Within r2SCAN+rVV10 on rescaled r2SCAN geometries, the bound He–vacancy pair, with the vacancy on the Ir site, in AlIr in Pm-3m (remark: not checked against measurements; the real crystal is probably full of vacancies, unlike this ideal one) is found to have a log10 of the vacancy-to-host-atom ratio at which half of the helium is trapped at 100 °C of -58.8, a log10 of the vacancy-to-host-atom ratio at which half of the helium is trapped at 400 °C of -32.4 and a log10 of the vacancy-to-host-atom ratio at which half of the helium is trapped at 800 °C of -20.2. He trapped at a vacancy of Al in ScAl in Pm-3m was studied in r2SCAN+rVV10 on rescaled r2SCAN geometries (remark: not checked against measurements), where its log10 of the vacancy-to-host-atom ratio at which half of the helium is trapped at 100 °C equals -20.0, its log10 of the vacancy-to-host-atom ratio at which half of the helium is trapped at 400 °C equals -11.3 and its log10 of the vacancy-to-host-atom ratio at which half of the helium is trapped at 800 °C equals -7.3. The bound He–vacancy pair, with the vacancy on the Ti site, in TiC in Fm-3m was studied in r2SCAN+rVV10 on rescaled r2SCAN geometries (remark: not checked against measurements; the lone vacancy reconstructs, with host C displaced off the lattice sites), where its log10 of the vacancy-to-host-atom ratio at which half of the helium is trapped at 100 °C equals -45.3, its log10 of the vacancy-to-host-atom ratio at which half of the helium is trapped at 400 °C equals -24.9 and its log10 of the vacancy-to-host-atom ratio at which half of the helium is trapped at 800 °C equals -15.5.